Computed values

The (100) surface of Sc2AlN3 in C2/m (4.6 Å film) was studied in DFT-PBEsol, where its average nearest-neighbor distance equals 1.987 angstrom, its film thickness (nucleus to nucleus) equals 3.390 angstrom and its shortest interatomic distance equals 1.830 angstrom. Within DFT-PBEsol, the hexagonal As2Ga3P (10-10) surface in P6_3mc, #186 (film thickness 3.4 Å) is found to have a VBM depth below vacuum of 5.3 eV. Neutral Ga on the Al site in rhombohedral AlGaPSb in R3m, #160 (28-atom supercell, elemental reference states) was studied in DFT-PBEsol (remark: doubtful: it includes the strain energy of another functional's geometry), where its formation energy equals 0.3 eV. hexagonal S2W in P6_3/mmc, #194 was studied in PBE+D3(BJ), where its lattice parameter a equals 3.153 angstrom, its lattice parameter c equals 12.13 angstrom, its volumetric mass density equals 7.888 g/cm³, its average nearest-neighbor distance equals 2.408 angstrom and its mean interlayer distance equals 6.063 angstrom. Measurements on it find a = 3.154 Å (2H) and a density of 7.7325 g/cm³ (tungstenite, X-ray).